Calculated properties

We ran PET-OMat-S (machine-learned potential) on AlMgAg2Sc4 in R-3m (+1.5% uniaxial strain along [11-20]) and found that its V/N is 21.0 Å³ per atom.
When 3R-NbS2 in R3m (at 4 GPa) is calculated with LDA, the density of electronic states g(E) within roughly 0.2 eV on either side of the Fermi level is 0.837 states/eV per atom and the Fermi velocity averaged over the Fermi surface is 2.735 10⁵ m/s.
When MnFeCo3Ni3 in Cccm (+1% biaxial strain in the (001) plane) is calculated with r²SCAN, the magnetic moment is 1.74 μB per atom.
We ran LDA on Au3Cu2La2 in C2/m (on the lattice of La2Pd2Au3) and found that its density of electronic states g(E) within roughly 0.2 eV on either side of the Fermi level is 0.648 states/eV per atom.
We ran PBEsol+DMFT on Au2Pd6V in C2/m and found that its largest local d moment surviving at long times in the paramagnet is 1.415 μ_B, its largest equal-time local magnetic moment of any d shell is 2.288 μ_B and its quasiparticle mass enhancement is 1.789.
When C14H6Mn2O6 in P-1 is calculated with r2SCAN+D3(BJ), the computed minimum direct energy gap is 2.729 eV.
We ran MACE-MPA-0 (machine-learned potential) on Cu4P2O9 in Pnma (on the lattice of Ni4P2O9) and found that its lowest q = 0 optical phonon frequency ν_opt (minus sign if imaginary) is -29.52 cm^-1.
We ran PBEsol on Ga2Cu2ZrHf in P-6m2 and found that its density of electronic states g(E) within roughly 0.4 eV on either side of the Fermi level is 0.666 states/eV per atom.
When BaCuMnS3 in P21/m is calculated with r²SCAN, the computed bandgap is 0.00 eV.
We ran LDA on N in Immm and found that its CBM effective mass is 1.97 mₑ.
We ran WC on Sc2YS in R-3m and found that its density of electronic states g(E) within roughly 0.2 eV on either side of the Fermi level is 1.357 states/eV per atom and its Fermi velocity averaged over the Fermi surface is 1.644 10⁵ m/s.
We ran PBEsol on IrNbSi in P-62m and found that its ΔEf is -0.81 eV/atom.
When RuBa2LiO6 in Fm-3m is calculated with SevenNet-0 (machine-learned potential), the ΔEf is -1.91 eV/atom.
We ran PBEsol on Pt5Ni4Ti in P4/mmm and found that its V/N is 13.2 Å³ per atom.
We ran HSE06 on TiWAl10 in P312 and found that its lowest q = 0 optical phonon frequency ν_opt (minus sign if imaginary) is 130.0 cm^-1.
We ran HISS on C8H10N2 in P2_1/c and found that its computed bandgap is 8.41 eV.
When In2BaO4 in P2_1/m (+0.8% biaxial strain in the (100) plane) is calculated with r²SCAN, the CBM effective mass is 0.33 mₑ.
We ran HSE06 on Pt2TaSe4STe in Cm and found that its density of electronic states g(E) within roughly 0.2 eV on either side of the Fermi level is 0.216 states/eV per atom.
We ran CAM-B3LYP on HgAg2GeSSe3 in Cm and found that its computed minimum direct energy gap is 3.104 eV.
We ran PBEsol on Sn6S5 in C2/m (+1.6% uniaxial strain along [001]) and found that its density of electronic states g(E) within roughly 0.4 eV on either side of the Fermi level is 0.309 states/eV per atom, its energy relative to the unstrained structure is 0.589 meV/atom and its applied uniaxial stress (σ > 0 for tension) is 0.525 GPa.
When MoTiCN in R3m is calculated with PET-OMAD-S (machine-learned potential), the ΔEf is -0.87 eV/atom.
When AlNaSiS4 in I-4 (on the lattice of AgAlSiS4) is calculated with PBEsol+D3(BJ), the computed bandgap is 3.78 eV.
We ran GFN1-xTB (tight binding) on AlPd7 in I4/mmm and found that its V/N is 15.4 Å³ per atom.
We ran TM on HfTi2Te6 in P-31m (remark: doubtful: the average over energy may be far from the value at the Fermi level itself, and can even change the other way) and found that its density of electronic states g(E) within roughly 0.2 eV on either side of the Fermi level is 0.439 states/eV per atom.
We ran PBEsol on GaRe5 in Cmmm and found that its crystallographic density Dx is 19.08 g/cm³, its mean nearest-neighbour (NN) spacing is 2.671 Å, its a is 3.945 Å, its b is 11.15 Å, its unit cell dimension c is 3.961 Å and its Re-site bond distance averaged over the first neighbor shell is 2.825 Å.
Experimentally, unstrained ZnCu2GeSe4 (phase not stated) has a band gap of 1.63 eV (direct). We ran HSE06 on wurtz-stannite ZnCu2GeSe4 (+1.6% biaxial strain in the (100) plane) and found that its computed bandgap is 0.89 eV.
When Pd6MnTa in P4/mmm (at 10 GPa) is calculated with r²SCAN, the density of electronic states g(E) within roughly 0.2 eV on either side of the Fermi level is 0.281 states/eV per atom, the degree of spin polarisation around EF is 19.62 %, the maximum site-projected spin moment is 4.295 μ_B and the orbital contribution to the magnetic moment of the most magnetic element is 0.010 μ_B.
When AgAlSiO4 in I-4 is calculated with PBEsol, the CBM effective mass is 0.44 mₑ.
We ran HSE06 on TaPb2FeO6 in I4/m (remark: not the ground state) and found that its computed bandgap is 2.34 eV.
We ran r²SCAN on CuAsSe in P2_1/m and found that its computed bandgap is 0.00 eV.
When CdGeTeO6 in P-31m (-1% biaxial strain in the (0001) plane) is calculated with rev-vdW-DF2, the computed bandgap is 0.00 eV.
We ran rVV10 on C24H16S2 in P2_1 (at 1 GPa) and found that its lowest q = 0 optical phonon frequency ν_opt (minus sign if imaginary) is -99.10 cm^-1.